Calculated properties

According to DFT-PBEsol, Ca1 Sr3 [Pm-3m] has a density of states within about 0.2 eV of the Fermi level of 1.249 states/eV per atom and a mean Fermi velocity of 2.814 10⁵ m/s.

According to DFT-PBEsol, a (001) film of Fe (about 13 Å thick, with Mo for the outermost Fe) has a density of states within about 0.2 eV of the Fermi level of 1.030 states/eV per atom, a spin polarisation near the Fermi level of 20.64 % and a largest spin moment on one atom of 2.408 μB.

According to DFT-PBEsol, the (110) surface of Nb2VCN2 [I4/mmm] (6.5 Å film) has a density of states within about 0.2 eV of the Fermi level of 0.674 states/eV per atom.

At the DFT (LDA) level, the (11-20) facet of δ-AuSn (slab thickness = 6.5 Å) shows a density of states within about 0.2 eV of the Fermi level of 0.692 states/eV per atom.